Calculated properties

[LDA] trigonal AlPAs₂ (P3̄m1): V/N = 20.9 Å^3/atom
[WC] tetragonal ordered Zr₀.₅Ti₀.₅O₂ (I4̄m2), +4.5% biaxial strain in the (001) plane: V/N = 13.3 Å^3/atom